First-principles data

HfWTe4, two-dimensional crystal, +1.5% biaxial strain in its plane / DFT-PBE / average nearest-neighbor distance 2.801 Å / thickness excluding van der Waals radii 3.809 Å / d_min(W–first shell) 2.783 Å / d_max from W to its first coordination shell 2.795 Å